## Ni₂O₆SbSc in R3, #146
DFT-r2SCAN results
bulk modulus B: 192 GPa

## CuInO₈W₂ in C2/c, #15
DFT-r2SCAN results
bulk modulus B: 137 GPa

## Rh₂Si₂Y in I4/mmm, #139
DFT-r2SCAN results
bulk modulus B: 165 GPa

## AlCr₄ in I4/m, #87
DFT-r2SCAN results
bulk modulus B: 114 GPa

## CuNi₉Ta₂ in P4/mmm, #123
DFT-r2SCAN results
bulk modulus B: 228 GPa

## B₆InLa₄Ni₂ in R3̄m, #166
DFT-r2SCAN results
bulk modulus B: 88 GPa

## Rh2ZrSi in Cmcm
DFT-r2SCAN results
bulk modulus B: 211 GPa

## AsNi₂ in Cmc2₁, #36
DFT-r2SCAN results
bulk modulus B: 168 GPa